formula & system & theory & remark & ΔE_elec of reaction [eV] & reaction free energy at 200 °C with each gas at 1 bar [eV] & reaction free energy at 300 °C with each gas at 1 bar [eV] & reaction free energy at 400 °C with each gas at 1 bar [eV] \\
\hline
reaction HfBr4(g) + 3/2 (CH3)3CNH2(g) → HfN(s) + CH3C(CH2)CH3(g) + 1/2 CH3C(CH3)NH(g) + 1/4 C2H4(g) + 4 HBr(g) & - & rev-vdW-DF2 & this method missed its lab check, putting depositions too far uphill & 4.21 & 1.49 & 1.05 & 0.60 \\
reaction Co(CO)₃(NO)(g) + 2 SiH₂I₂(g) → CoSi₂(s) + 3 CO(g) + NO(g) + 4 HI(g) & - & rev-vdW-DF2 & this method missed its lab check, putting depositions too far uphill & 4.74 & 1.33 & 0.70 & 0.07 \\
reaction Rh(EtCp)(cod)(g) + 30 HCOOH(g) → Rh(s) + 45 CO(g) + 51/2 H2(g) + 15 H2O(g) & cod: 1,5-cyclooctadiene & optB88-vdW//rev-vdW-DF2 & this method missed its lab check, putting depositions too far uphill & 46.27 & 1.40 & -6.33 & -14.08 \\
reaction Hf(CH3)2Cp2(g) + SiHCl3(g) + 8 H2(g) → HfSi(s) + 9/2 C2H4(g) + 3 CH4(g) + 3 HCl(g) & - & rev-vdW-DF2 & this method missed its lab check, putting depositions too far uphill & 0.24 & 0.08 & -0.16 & -0.36 \\
the reaction MoH2Cp2(g) + 13 O2(g) → Mo(s) + 10 CO2(g) + 6 H2O(g) & - & r2SCAN+rVV10//rev-vdW-DF2 & this method missed its lab check, putting depositions too far uphill & -54.51 & -55.14 & -55.39 & -55.63 \\
reaction 5/2 Zr(CH3O)(MeCp)2(CH3)(g) + Si2Cl6(g) → ZrSi2(s) + 3/2 ZrCl4(g) + 5 cyclo[C(CH2)CHCHCHCH](g) + 5/4 C2H2(g) + 5/2 CO(g) + 35/4 H2(g) & - & RPBE//rev-vdW-DF2 & this method missed its lab check, putting depositions too far uphill & 14.62 & 2.04 & -0.10 & -2.24 \\
reaction Ni(iPr-dad)2(g) + 1/2 [AlCl3]2(g) + 3/2 H2(g) → NiAl(s) + 2 iPr-dad(g) + 3 HCl(g) & iPr-dad: 1,4-diisopropyl-1,4-diazabutadiene & optB88-vdW//rev-vdW-DF2 & this method missed its lab check, putting depositions too far uphill & 3.58 & 1.70 & 1.33 & 0.96 \\
the reaction Ni(iPr-dad)2(g) + 4 H2(g) → Ni(s) + 2 CH3CHCH2(g) + 4 HCN(g) + 6 CH4(g) & iPr-dad: 1,4-diisopropyl-1,4-diazabutadiene & optB88-vdW//rev-vdW-DF2 & this method missed its lab check, putting depositions too far uphill & 2.58 & -3.59 & -4.83 & -6.05 \\